DFT results

the (301) SiS2 surface (space group I4_1/acd) was studied in DFT (r2SCAN) (remark: may be polar), where its surface energy γ equals 0.63 J m⁻². The (001) surface of LaRhO3 (space group Pnma) was studied in DFT (PBEsol), where its surface energy γ equals 1.44 J m⁻². Within r²SCAN+rVV10, the (001) InLi2BS3 surface (space group Pnma) is found to have a surface energy γ of 0.31 J m⁻². Within DFT (r2SCAN), the (001) ZnSiAs2 surface (space group P-4m2) is found to have a surface energy γ of 0.72 J m⁻². the (10-11) Al3Ca surface (space group R-3m) was studied in DFT (r2SCAN), where its surface energy γ equals 0.89 J m⁻². Within r²SCAN+rVV10, the (10-10) surface of Ba2Pd9Hg (space group P-6m2) is found to have a surface energy γ of 1.35 J m⁻². The (301) surface of Zr3AlGe2Si3 (space group Cmcm) was studied in DFT (r2SCAN), where its surface energy γ equals 1.64 J m⁻². Within r²SCAN+rVV10, the (20-1) surface of Cs2SbOF5 (space group Cm) is found to have a surface energy γ of 0.25 J m⁻². the (102) Rh4FeMn2Sb surface (space group I4_1/amd) was studied in DFT (r2SCAN), where its surface energy γ equals 1.65 J m⁻². the (021) Ni2NbTa3 surface (space group Fmm2) (no spin) was studied in DFT (r2SCAN), where its surface energy γ equals 2.94 J m⁻². the (021) PdMg7Ca24O32 surface (space group C2/m) was studied in DFT (r2SCAN), where its surface energy γ equals 1.41 J m⁻². the (010) Hg4Cu5Si surface (space group Cmmm) was studied in DFT (r2SCAN), where its surface energy γ equals 0.37 J m⁻².